Computed values

| crystal | symmetry | system | theory | result |
|---|---|---|---|---|
| Pd<sub>12</sub>Zr<sub>3</sub>Sc | P4/mmm | Co dopant on a Pd site (site 4 of 5), substitution level 1/24 | optPBE-vdW | near-Fermi-level density of states (DOS, window half-width ≈ 0.4 eV) 0.253 states/eV per atom; spin polarisation near the Fermi level -38.99 %; net μ<sub>spin</sub> per cell 0.722 μB; maximum atom-resolved spin moment 0.882 μB |
| monazite-type LaAsO<sub>4</sub> | - | Si dopant on an As site, substitution level 1/4 | BEEF-vdW | net μ<sub>spin</sub> per cell 1 μB; maximum atom-resolved spin moment 0.518 μB |